r²SCAN run on Y2Sc2ZrP3 [P21/c] finished: volume per atom = 20.2 Å^3/atom
r²SCAN run on Ta2Cr4SiC4P [Pmma] finished: G-modulus = 113 GPa, tensile modulus = 281 GPa
r²SCAN+U run on SrCoO2F [P21/m] finished: density = 4.54 g/cm^3, signed distance to the hull of all other phases (positive above) = 72 meV/atom
HSE06 run on SrGeRuO5 [C2/c] finished: calculated E_g^dir = 2.00 eV
r²SCAN+rVV10 run on MgSe [I41md] finished: volume per atom = 33.9 Å^3/atom
r²SCAN run on HfPtAl [F-43m] finished: volume per atom = 19.8 Å^3/atom
r²SCAN+U run on NiZr2O5 [P2/m] finished: volume per atom = 13.0 Å^3/atom
PBE0 run on Ruddlesden-Popper Sr2TiO4 finished: calculated E_g^dir = 4.50 eV, density = 5.05 g/cm^3, signed distance to the hull of all other phases (positive above) = -11 meV/atom; vs measured: density 4.7 g/cm³
r²SCAN+rVV10 run on ZnBe4Te5 [P21] finished: E_f = -0.47 eV per atom
AFQMC on cohesion (with the RPA's size correction) run on MgAl2ZrN4 [Pc] finished: AFQMC cohesive energy = 5.78 eV per atom, relative correlation contribution to the cohesive energy = 37 %
a fit to the RPA's screening (on r²SCAN's bands) run on NaSbO3 [C2/c] finished: screening wave vector = 1.34 Å⁻¹
r²SCAN run on Na2Mg3Pb2 [Ibam] finished: E_f = -0.23 eV per atom
PBEsol run on V6CSb2Te2 [R-3m], (11-20) face finished: electron work function = 3.82 eV
r²SCAN+rVV10 run on Nb3Rh2As2 [Pmc21] finished: density = 9.56 g/cm^3, signed distance to the hull of all other phases (positive above) = 89 meV/atom, cohesive energy = 6.06 eV per atom, DOS at the Fermi level = 0.68 per eV per atom
r²SCAN+DMFT on the frontier bands at 600 K run on MgVO3 [Cmcm] finished: single-axis instantaneous local moment (frontier-band DMFT) = 1 Bohr magnetons
r²SCAN run on MnCu2 [P-3m1] finished: density = 8.10 g/cm^3, signed distance to the hull of all other phases (positive above) = 102 meV/atom, cohesive energy = 3.63 eV per atom, DOS at the Fermi level = 0.41 per eV per atom
r²SCAN run on In4C [P-3m1] finished: density = 6.27 g/cm^3, cohesive energy = 3.40 eV per atom, DOS at the Fermi level = 0.37 per eV per atom
r²SCAN+U run on AgFe4F14 [C2/c] finished: volume per atom = 13.2 Å^3/atom
r²SCAN+U run on Cr3O5 [P-1] finished: B_0 = 154 GPa
r²SCAN run on ordered PbZr0.5Ti0.5O3 [P4mm], (001) face finished: surface energy γ = 0.72 J/m2
r²SCAN run on ZnTiN2 [Cc] finished: energy release (−ΔE) on reactive uptake of O2 = 6.05 eV per molecule, O2 mass uptake (step 1) = 34.0 %
r²SCAN+rVV10 run on Ce2Co3P2N2 [I4/mmm] finished: density = 7.26 g/cm^3, signed distance to the hull of all other phases (positive above) = 192 meV/atom, cohesive energy = 5.47 eV per atom, DOS at the Fermi level = 0.38 per eV per atom
r²SCAN+rVV10 run on Cd4AsPBr2 [I-42m] finished: E_f = -0.44 eV per atom
r²SCAN run on ordered Cs0.75Rb0.25Au [Im-3m] finished: volume per atom = 38.0 Å^3/atom